Calculated properties

We ran ωB97M-V//ωB97X-D3(BJ) on the gas-phase dissociation GeMe2(NH2)⁺ → GeMe2 + NH2⁺ (remark: not checked against measurements; a structure keeps a stray imaginary mode) and found that its energy of dissociation at 0 K is 7.66 eV.

When the gas-phase dissociation BCl3(NHMe2)⁻ (in loosely held pieces) → BCl3⁻ + HNMe2 is calculated with ωB97M-V//ωB97X-D3(BJ) (remark: not checked against measurements; the ion is at best metastable; a dipole-bound anion wouldn't show in this basis), the energy of dissociation at 0 K is 0.33 eV.

We ran ωB97M-V//ωB97X-D3(BJ) on the PdBr + Br⁺ dissociation channel of the isolated, rearranged PdBr2⁺ ion (remark: not checked against measurements) and found that its energy of dissociation at 0 K is 4.21 eV.

We ran ωB97M-V//ωB97X-D3(BJ) on the gas-phase dissociation WOBr4⁻ → WBr4⁻ + O (remark: not checked against measurements; unsure, as CCSD(T) disagrees) and found that its energy of dissociation at 0 K is 7.19 eV.

When the gas-phase dissociation VO(OiPr)3⁺ → VO(OiPr)2 + OiPr⁺ (rearranged) is calculated with ωB97M-V//ωB97X-D3(BJ) (remark: not checked against measurements), the energy of dissociation at 0 K is 0.05 eV.

We ran ωB97M-V//ωB97X-D3(BJ) on the gas-phase dissociation EtPO3H2⁺ → PO(OH)2 + C2H5⁺ (parent molecule: ethylphosphonic acid) (remark: not checked against measurements) and found that its energy of dissociation at 0 K is 1.88 eV.

When the gas-phase dissociation MgCp(SH)⁺ → Mg(SH) + Cp⁺ is calculated with ωB97M-V//ωB97X-D3(BJ) (remark: not checked against measurements), the energy of dissociation at 0 K is 3.30 eV.

When the gas-phase reaction ReF3⁻ → ReF2 + F⁻ is calculated with ωB97M-V//ωB97X-D3(BJ) (remark: not checked against measurements), the energy of dissociation at 0 K is 3.37 eV.

We ran ωB97M-V//ωB97X-D3(BJ) on the gas-phase dissociation Ti(MeCp)F3⁺ → TiF3⁺ + MeCp (remark: not checked against measurements) and found that its energy of dissociation at 0 K is 3.46 eV.

When CF3⁺ formation by elimination of neutral CF3CFC(O)CF2CF3 from gas-phase C6F12O⁺ (parent molecule: perfluoro(2-methyl-3-pentanone)) is calculated with ωB97M-V//ωB97X-D3(BJ) (remark: not checked against measurements), the energy of dissociation at 0 K is 1.29 eV.

When the gas-phase dissociation Ir(MeCp)⁺ → Ir + MeCp⁺ is calculated with ωB97M-V//ωB97X-D3(BJ) (remark: not checked against measurements; includes a large, rough spin-orbit shift; a ground state's spin is unsure), the energy of dissociation at 0 K is 4.64 eV.

We ran ωB97M-V//ωB97X-D3(BJ) on the gas-phase dissociation SnCl2(PMe3)⁻ → SnCl2⁻ + PMe3 (remark: not checked against measurements) and found that its energy of dissociation at 0 K is 0.26 eV.

We ran ωB97M-V//ωB97X-D3(BJ) on NH2⁺ formation by elimination of neutral SiF(NH2) from gas-phase SiF(NH2)2⁺ (remark: not checked against measurements) and found that its energy of dissociation at 0 K is 7.24 eV.

We ran ωB97M-V//ωB97X-D3(BJ) on the dissociation of gaseous TiCl4(PH3)⁻ into TiCl4⁻ and PH3 (remark: not checked against measurements; far from the other functionals) and found that its energy of dissociation at 0 K is 0.07 eV.

We ran ωB97M-V//ωB97X-D3(BJ) on the gas-phase dissociation Ga(acac)3⁻ → Ga(acac)2 + acac⁻ (acac: acetylacetonato) (remark: not checked against measurements) and found that its energy of dissociation at 0 K is 1.65 eV.

We ran ωB97M-V//ωB97X-D3(BJ) on removal of one neutral fluorine atom from gaseous SnF2Cl⁻ to leave SnFCl⁻ (remark: not checked against measurements) and found that its energy of dissociation at 0 K is 5.52 eV.

We ran ωB97M-V//ωB97X-D3(BJ) on CO⁺ formation by elimination of neutral FeF from gas-phase FeF(CO)⁺ (remark: not checked against measurements; a ground state's spin is unsure) and found that its energy of dissociation at 0 K is 7.62 eV.

We ran ωB97M-V//ωB97X-D3(BJ) on the gas-phase dissociation SnCl3(NCO)⁺ → SnCl3⁺ + NCO (remark: not checked against measurements) and found that its energy of dissociation at 0 K is 1.33 eV.

We ran ωB97M-V//ωB97X-D3(BJ) on the gas-phase unimolecular decomposition of the CF3COF cation to CF3CO + F⁺ (parent molecule: trifluoroacetyl fluoride) (remark: not checked against measurements) and found that its energy of dissociation at 0 K is 10.34 eV.

We ran ωB97M-V//ωB97X-D3(BJ) on the gas-phase dissociation CuCl(C2H4)⁺ → Cu(C2H4) + Cl⁺ (remark: not checked against measurements; unsure, as CCSD(T) disagrees; the double hybrid and the other functionals disagree) and found that its energy of dissociation at 0 K is 8.68 eV.

When NH3⁺ formation by elimination of neutral NbCl5 from gas-phase NbCl5(NH3)⁺ is calculated with ωB97M-V//ωB97X-D3(BJ) (remark: not checked against measurements), the energy of dissociation at 0 K is 1.51 eV.

When the gas-phase dissociation HfCp2Me⁺ → HfCp2⁺ + CH3 is calculated with ωB97M-V//ωB97X-D3(BJ) (remark: not checked against measurements), the energy of dissociation at 0 K is 2.97 eV.

We ran ωB97M-V//ωB97X-D3(BJ) on the gas-phase dissociation Mo(NtBu)Br⁺ → MoBr⁺ + NtBu (remark: not checked against measurements) and found that its energy of dissociation at 0 K is 5.13 eV.

When the gas-phase dissociation MoCl3(NCMe)⁺ → MoCl3 + MeCN⁺ (NCMe: acetonitrile) is calculated with ωB97M-V//ωB97X-D3(BJ) (remark: not checked against measurements), the energy of dissociation at 0 K is 5.59 eV.